Calculated properties

According to r²SCAN+rVV10, the (010) surface of V2Ti2O7 (space group P-1) (15.0 Å film) has a magnetization M of 0.36 μB per atom.
At the mTASK level, an isolated sheet of Al₂Si₂P₃Br₃ (space group No. 157) (1-layer slab) shows a computed band-gap energy of 3.95 eV.
At the DFT (r2SCAN) level, the (001) surface of Ti2GeO6 (space group P42/mnm) (8.8 Å film) shows a valence band maximum below the vacuum level of 6.70 eV.
According to WC, Ba₄Te₃Se (space group No. 229) has an electron effective mass of 0.25 mₑ.
According to DFT (PBEsol), the (11-20) surface of Mn6CN2 (space group P-31m) (4.7 Å film) has a surface energy per unit area of 2.60 J/m^2.
At the r²SCAN+D3(BJ) level, the (110) face of Zr₃GeO (space group No. 63) (slab thickness = 6.7 Å) shows a work function of 3.48 eV.
According to DFT (r2SCAN), the V_Al⁰ defect (next to 6 Al, 4 Rh and 4 Ru) in Al₄NiRh₂Ru (space group No. 99) (simulation box of 32 atoms) has an electronic density of states near the Fermi level (within about 0.4 eV) of 0.391 states/eV per atom.
According to r²SCAN+SOC, the (110) surface of Ba4SrZn5 (space group P4/mmm) (11.2 Å film) has a work function of 2.54 eV.
According to r²SCAN+rVV10, Sb substituting for Cd (next to 3 S and 1 Se) in Mg3Cd3S2Se4 (space group P3m1) (1 in 12) has a substitution energy of 2.84 eV.
According to DFT (r2SCAN), the (112̄0) face of Ti₂CAs (space group No. 166) (slab thickness = 4.8 Å) has a nearest-neighbor distance averaged over all atoms of 2.240 Å, a film thickness measured between the outermost atomic centers of 4.117 Å and a shortest interatomic distance d_min of 2.085 Å.
At the DFT (r2SCAN) level, Rb₄K₈SbAsBi₂ (space group No. 44) shows a heat of formation of -0.47 eV per atom.
At the DFT (PBEsol) level, NbLa₆O₁₂ (space group No. 148) shows an electronic density of states near the Fermi level (within about 0.4 eV) of 0.838 states/eV per atom, an arithmetic mean of the Voigt and Reuss shear moduli of 51.53 GPa, a Hill-averaged Young's modulus of 137.1 GPa, a c11 of 205.8 GPa, a c12 of 109.2 GPa and a c13 of 87.67 GPa.